Simulation summary

compound & symmetry & system & functional & remark & result \\
\hline
ordered Ca₂Sb₀.₅As₀.₅ & No. 123 & - & HSE12 & - & minimum optical phonon frequency ω_min at the Γ point (imaginary modes negative) 99.40 cm^-1 \\
ZrSSe & P3m1 & at 1.5 GPa & r²SCAN+rVV10 & - & volume 23.3 Å³ per atom \\
MgScSi₂ & No. 123 & - & PBEsol & - & computed band gap Eg 0.00 eV \\
BeCdSeTe & No. 25 & +0.5% uniaxial strain along [001] & PBEsol & - & strain energy per atom 0.094 meV per atom; σ_uniaxial (tensile > 0) 0.254 GPa \\
Te₂O₃F₂ & No. 2 & +2% biaxial strain in the (001) plane, other dimensions held & RS-DDH & - & computed direct band gap 5.673 eV \\
NiPt₂ & No. 139 & - & PBEsol & - & formation enthalpy -0.06 eV/atom \\
1T-PdSe₂ & No. 164 & +2.25% shear strain between [0001] and [1-100] & HSE06 & - & DOS near EF (about ±0.2 eV) 0.294 states/eV per atom; avg. Fermi velocity vF 4.993 10⁵ m/s; strain energy per atom 0.372 meV per atom; shearing stress 0.345 GPa \\
Sr₂YAgF₈ & No. 139 & - & DD-RSH-CAM & - & computed direct band gap 9.162 eV \\
CaMnBr6 & C2 & - & PBEsol+DMFT & - & max. long-lived d moment (PM state) 3.419 μ_B; largest instantaneous d-shell magnetic moment 3.620 μ_B \\
Mg₄LaAg & No. 123 & - & AM05 & - & formation enthalpy -0.11 eV/atom \\
Ti₄AuZn & No. 123 & - & LDA & - & computed band gap Eg 0.00 eV \\
V2Pt3Zn & P4/mmm & - & PBEsol & without LO-TO splitting & highest optical phonon frequency at Γ 308 cm^-1 \\
MgHf₂Ir & No. 225 & - & PET-OMAD-S (machine-learned potential) & without LO-TO splitting & highest optical phonon frequency at Γ 302 cm^-1 \\
ordered Mg₀.₂₅Cd₀.₇₅O & No. 115 & - & PBEsol & - & volume 15.1 Å³ per atom \\
CsOsF₆ & No. 148 & - & vdW-DF-cx & - & formation enthalpy -2.32 eV/atom \\
BaPdAlGa & No. 160 & - & r²SCAN & without LO-TO splitting & highest optical phonon frequency at Γ 253 cm^-1 \\